DFT results

r2SCAN+rVV10 predicts that bis(cyclopentadienyl)dimethylhafnium adsorbed on a full inhibitor layer of acetic acid (bound by AcOH → C2H3O2* + ½ H2; 6.7 per nm²), less one molecule per cell, on Cu (111), bare (A = 1.48 nm² per cell) has a shortest H(molecule)–H(inhibitor) distance of 2.07 Å, a height of the precursor Hf atom above the topmost heavy atom of the undisturbed layer of 3.2 Å and a sum of the Bader net atomic charges over the adsorbed molecule of 0.01 e.